DFT results

Within PBEsol, CuLiMg₂O₈V₂ (Amm2) is found to have a calculated band gap of 1.38 eV.